[DFT-r2SCAN] MnB4 (Immm, orthorhombic), spin polarisation off (remark: doubtful: it includes the strain energy of another functional's geometry): energy relative to the ferromagnetic start = 124.3 meV per Mn atom
[DFT-PBE] K6MnTe4 (P63mc), no spin (remark: doubtful: it includes the strain energy of another functional's geometry): energy relative to the ferromagnetic start = 2824 meV per Mn atom
[DFT-PBE] L12 Pt3Mn (Pm-3m, cubic), spin polarisation off (remark: doubtful: it includes the strain energy of another functional's geometry): energy relative to the ferromagnetic start = 1466 meV per Mn atom
[DFT-PBEsol] paraelectric hexagonal YMnO3 (P63/mmc), no spin: energy relative to the ferromagnetic start = 1610 meV per Mn atom
[AM05] MnPd2Sb (P4/mmm), spins alternating (001) planes (remark: doubtful: it includes the strain energy of another functional's geometry): energy relative to the ferromagnetic start = -199.1 meV per Mn atom
[DFT-PBEsol] MnZnSeTe (R-3m, rhombohedral), AFM stacking of FM (0001) layers (remark: doubtful): energy relative to the ferromagnetic start = -58.20 meV per Mn atom
[rSCAN] Mn2Al2PbSi (P4mm), no spin (remark: doubtful: it includes the strain energy of another functional's geometry): energy relative to the ferromagnetic start = 450.2 meV per Mn atom
[r2SCAN+rVV10] Mn4ZrHf (P63mc, hexagonal), spin polarisation off (remark: doubtful: it includes the strain energy of another functional's geometry): energy relative to the ferromagnetic start = 109.8 meV per Mn atom